Computed values

formula	symmetry	system	functional	remark	result
beta-Ga₂O₃	C2/m	lithium-silicon pair (Li_Ga–Si_Ga), charge 0, spin 1/2, on the Ga site with 4 O at a mean 1.84 Å and the Ga site with 4 O at a mean 1.84 Å, about C1 symmetry, nucleus: Ga with 6 O at 1.93 to 2.08 Å, 2.01 Å from the atom with the most spin	HSE06	the isotropic part lacks core polarization	principal value of A(⁶⁹Ga) closest to zero -57.4 MHz; ⁶⁹Ga principal hyperfine coupling constant (second largest in magnitude) -58.2 MHz; principal value of A(⁶⁹Ga) with the greatest magnitude -59.4 MHz
α-Al₂O₃	-	barium incorporated on the aluminum sublattice, charge -1, Ba relaxed off the site	HSE06 (partly with r2SCAN force constants) + T-matrix	not checked against measurements; the defect's scattering is probably a little low; a charged defect's resonance can depend on the cell's size	lowest resonant phonon-scattering frequency, sharp or broad, from the scattering phase shifts 3.8 THz
AlN	-	calcium-silicon pair (Ca_Al–Si_Al), in its lowest form at each charge	DD-r2SCAN	the spin is unsure; the pair may not be bound; not checked against measurements	trap level E_t − E_v (2+/+) 0.57 eV; pressure dependence of the (+2/+1) level above E_V, d(E_T − E_V)/dP -4 meV/GPa; pressure coefficient of E_C − ε(+2/+1) 48 meV/GPa
In-Ga-Zn oxide (amorphous, 2:3:1 metal atomic ratio)	-	In atom (bonded to 5 O; to 4 O without the defect; 2.74 Å from the defect) at an O vacancy (charge +2; the missing O was bonded to 3 In; nearest metals In at 2.2 Å, In at 2.4 Å, In at 2.7 Å, Ga at 2.8 Å and Zn at 3.3 Å)	HSE06 on r2SCAN geometries	such values missed their lab check, which had only other elements; a learned potential made the glass	C_Q(¹¹⁵In) -278 MHz